DFT results

| formula | functional | remark | result |
|---|---|---|---|
| amorphous Ge31As15S54 | r2SCAN with HSE06's shift | a learned potential made the glass; this method failed a lab check: Tauc gap, between like materials | calculated Tauc gap 1.73 eV |
| amorphous Ge5Te52Se43 (at.%) | r2SCAN+rVV10 | a learned potential made the glass | density 5.141 g/cm³; Young's modulus 15.1 GPa; mean coordination 2.23; mean bond length 2.610 Å; formation energy 0.0649 eV/atom |
| amorphous Ge37Se37Te26 | r²SCAN | a learned potential made the glass | static dielectric constant 15.3 |
| amorphous Fe40Ni31B17P12 (at.%) | r²SCAN | a learned potential made the glass | density 7.367 g/cm³; mean coordination 11.7; mean bond length 2.433 Å; formation energy -0.129 eV/atom |
| amorphous (ZnO)0.643(In2O3)0.17(HfO2)0.094(MgO)0.094 | r2SCAN with HSE06's shift | a learned potential made the glass | refractive index at 633 nm 2.060 |
| amorphous (Al2O3)0.6(HfO2)0.4 | r2SCAN with HSE06's shift | a learned potential made the glass | calculated Tauc gap 5.89 eV; refractive index at 633 nm 1.791 |
| amorphous In2O3–Ga2O3 (71 mol% In2O3, 29 mol% Ga2O3) | r2SCAN+rVV10 | a learned potential made the glass | density 6.399 g/cm³; Young's modulus 111 GPa; mean coordination of the cations 5.28; mean bond length 2.093 Å; formation energy -1.85 eV/atom |
| amorphous As27Ge22Te36Se15 | r²SCAN | a learned potential made the glass | static dielectric constant 17.7 |
| amorphous Ge12Sb25Te51Se12 (at.%) | r2SCAN with HSE06's shift | a learned potential made the glass | refractive index at 1550 nm 4.665 |
| amorphous Ge27As5Te68 | r2SCAN+rVV10 | a learned potential made the glass | density 5.397 g/cm³; Young's modulus 20.7 GPa; mean coordination 2.64; mean bond length 2.674 Å; formation energy 0.0676 eV/atom |
| amorphous Co74B20P6 (at.%) | r²SCAN | a learned potential made the glass | density 8.128 g/cm³; mean coordination 12.0; mean bond length 2.392 Å; formation energy -0.0264 eV/atom |
| amorphous Sb55In7Te30Se8 | r2SCAN+rVV10 | a learned potential made the glass | density 5.983 g/cm³; Young's modulus 27.0 GPa; mean coordination 2.95; mean bond length 2.884 Å; formation energy -0.0169 eV/atom |
| amorphous Ge30Si16Se41S13 | r2SCAN+rVV10 | a learned potential made the glass | density 3.905 g/cm³; Young's modulus 25.6 GPa; mean coordination 2.91; mean bond length 2.402 Å; formation energy -0.252 eV/atom |
| amorphous Hf66Zr24Al10 oxynitride with 16% N | r²SCAN | a learned potential made the glass | static dielectric constant 20.8 |
| amorphous (La2O3)0.541(Al2O3)0.294(SiO2)0.165 | a learned potential | - | density 5.061 g/cm³; number density 65.84 atoms/nm³; mean coordination of the cations 5.77 |
| amorphous (Al2O3)0.194(SnO2)0.387(ZnO)0.323(In2O3)0.097 | r2SCAN+rVV10 | a learned potential made the glass | density 5.529 g/cm³; Young's modulus 124 GPa; mean coordination of the cations 5.10; mean bond length 1.999 Å; formation energy -2.15 eV/atom |